HSE06 predicts that an O atom (bonded to 1 H at 0.96 Å and 1 Si at 1.60 Å with an angle of 127°; 3.5 Å into the amorphous SiO2 from the interface) in a stack of SiO2 on Si(110) (model 2) (remark: one small model of the interface) has a ground-state O partial charge from intrinsic atomic orbitals of -0.85 e.